Calculated properties

| Formula | Space group | System | Theory | Calculated bandgap [eV] |
|---|---|---|---|---|
| orthorhombic ordered In$_{0.5}$Al$_{0.5}$P$_{0.5}$As$_{0.5}$ | Pmm2 | - | HSE06 | 1.9 |
| L12 Fe$_3$Ga | - | +2% uniaxial strain along [110] | PBEsol+DMFT | 0.0 |
| CoRhCl6 | R-3 | at 12 GPa | HSE06 | 1.7 |
| tetragonal C$_6$TiW$_3$Zr$_2$ | P4mm | +2% biaxial strain in the (100) plane | r2SCAN-L | 0.0 |